First-principles data

1. single Fe atom on freestanding monolayer 1H-MoTe2 with an O_Te substitutional defect in the upper face, at its adsorption site for approach from above: r2SCAN+rVV10 Bader charge of Fe 0.53 e, Hirshfeld moment of Fe 3.55 μB, net spin moment 4 μB, shortest Fe-O distance 1.97 Å, shortest Fe-Te distance 2.63 Å, shortest Fe-Mo distance 2.66 Å
2. single Fe atom on freestanding pristine monolayer 1H-WSe2, in its adsorbed configuration: r2SCAN+rVV10 Bader charge of Fe 0.52 e, Hirshfeld moment of Fe 2.35 μB, net spin moment 2 μB, shortest Fe-Se distance 2.25 Å, shortest Fe-W distance 2.59 Å